Computed values

Calculations on Ag4In4Te3Se5 [P1] with r2SCAN meta-GGA yield an average electron effective mass of 0.07 m0.

With DFT-LDA, we obtain for Bi4S2Sb2Te7 [P1] (remark: doubtful: the gap is so narrow that the bands may be inverted) an average electron effective mass of 0.12 m0.

With DFT-LDA, we obtain for SrAu2SnS4 [I222] an average electron effective mass of 0.41 m0.

With SCAN+rVV10, we obtain for Al3As3In3P2Sb [Pmm2] an average electron effective mass of 0.11 m0.